First-principles data

- Ge(111):H, reaction Si2H6(g) + H* → Si2H5* + H2(g) (exchange with a surface group; the molecule's Si atom gives one of its own H atoms to the leaving group, and takes the surface's) at a surface Ge atom, surface supercell of 1.25 nm²: r²SCAN+rVV10 d(Si–Ge) at the TS (bond formed) 4.40 Å, d(Si–H) at the TS (bond formed) 3.23 Å, d(H–H) at the TS (bond formed) 1.07 Å, R(Si-H) in the transition-state geometry, shorter of the two bonds broken 1.56 Å, R(Si-H) in the transition-state geometry, longer of the two bonds broken 1.64 Å, transition-state interatomic distance of the Ge–H bond broken in the reaction 1.54 Å
- otherwise H-terminated Si(110), reaction SiH4(g) → SiH3* + H* (dissociative adsorption) at two bonded surface atoms (bare Ge and bare Ge), surface supercell of 1.25 nm²: r²SCAN+rVV10 d(Si–Ge) at the TS (bond formed) 2.82 Å, d(H–Ge) at the TS (bond formed) 1.65 Å, transition-state interatomic distance of the Si–H bond broken in the reaction 1.80 Å, lower bound on the imaginary vibrational wavenumber of the transition state 305 1/cm